{"formula": "Cr on Mo's site beside an adatom of H in free-standing monolayer 2H-MoTe2", "xc": "rev-vdW-DF2", "most stable charge with Fermi level in mid gap [e]": 0.00}
{"formula": "amorphous In-Ga-O with In:Ga = 2:1", "case": "O atom (bonded to 2 In and 1 Ga; 2.65 Å from the defect) at interstitial H (charge -1; as H on metal; nearest metals Ga at 1.5 Å, In at 2.5 Å, Ga at 2.6 Å, Ga at 3.1 Å and In at 3.4 Å)", "xc": "HSE06 on r²SCAN geometries", "remark": "such values missed their lab check; a learned potential made the glass; usually not the lowest form at this charge; includes a lasting rearrangement of the glass", "quadrupole coupling C_Q of ¹⁷O [MHz]": 5.57}
{"formula": "Pt atom inserted into amorphous Si2N2O", "case": "averaged over cells with only the lowest-energy site of each counted", "xc": "r²SCAN+rVV10 on r²SCAN geometries", "remark": "not checked against measurements; a learned potential made the glass; the guest binds to a flaw of the glass in some cells; charge or spin leaves the guest in some cells; inside a band", "transition level above valence band (+3/+2) [eV]": -1.41}
{"formula": "bare amorphous InGaZnO4", "case": "N atom (bonded to 2 C and Hf, and to Zn of the surface) of intact adsorbed HfCp(NMe2)3, coverage 0.86 per nm²", "xc": "HSE06 ΔSCF on r²SCAN+rVV10 geometries", "remark": "not checked against measurements; one small patch, and a learned potential made the glass", "core-level N 1s binding-energy shift (relative to N bonded to 2 C and Hf in gaseous HfCp(NMe2)3, a mean over 3 such atoms) [eV]": 1.50}
{"formula": "amorphous Si2N2O surface with 1.7 NH2/nm², 3.4 OH/nm² and 3.4 NH/nm²", "case": "etch step (*NH)(*O)SiF2 + HF(g) + NH3(g) → (*NH)SiF3 + *OH + NH3(g) (HF breaking the Si-O back bond, with NH3 as the proton's relay; once the site has reacted with 1 HF), reactive Si, pre-reaction bond lengths F 1.58, F 1.60, O 1.62, N 1.68 Å, 1.62 Å bond broken, 1.18 nm² supercell", "xc": "r²SCAN+rVV10", "remark": "its edge-sharing tetrahedra may be unusually reactive; one patch of a glass that a learned potential made; one site of one small amorphous model; the surface is metastable, as it has a lower form", "highest occupied level of the slab (after the step, with any gaseous product gone, relative to vacuum) [eV]": -6.00, "lowest unoccupied level of the slab (after the step, with any gaseous product gone, relative to vacuum) [eV]": -1.52, "change in the cell's outward dipole (after the step, with any gaseous product gone, from the surface before the step) [e Å]": -0.33}
{"formula": "cubic nickel monoaluminide (NiAl)", "sg": "Pm-3m, No. 221", "case": "Cr incorporated on the Ni sublattice", "xc": "RPBE on r²SCAN geometries", "magnetic moment of Cr [μB]": 2.62}
{"formula": "diamond cubic silicon", "case": "pair made of an In substitutional and a Bi substitutional, in the q = 0 charge state", "xc": "DFT-r2SCAN", "remark": "such values missed their lab check; one k-point can split like atoms by about 0.3 eV; the frozen core may make Si's shifts 10 to 20% too large", "initial-state Si 2p binding-energy shift from the perfect crystal (mean over 3 atoms 3.1 Å from the defect's centre) [eV]": -0.42, "initial-state Si 2p binding-energy shift from the perfect crystal (mean over 3 atoms 3.3 Å from the defect's centre) [eV]": 0.22, "initial-state Si 2p binding-energy shift from the perfect crystal (mean over 5 atoms 4.1 Å from the defect's centre) [eV]": 0.07, "initial-state Si 2p binding-energy shift from the perfect crystal (mean over 3 atoms 4.8 Å from the defect's centre) [eV]": -0.08, "initial-state Si 2p binding-energy shift from the perfect crystal (mean over 2 atoms 5.8 Å from the defect's centre) [eV]": 0.10}
{"formula": "reaction CF3C(O)2CHC(CF3)O* → hfac* + O* on Rh(100)", "case": "hfac: hexafluoroacetylacetonate", "xc": "rev-vdW-DF2", "remark": "not checked against measurements", "reaction energy (each species adsorbed separately) [eV]": -0.67}